With rVV10, we obtain for WMo3Se5Te3 (P3m1, No. 156) a computed direct band gap of 0.294 eV.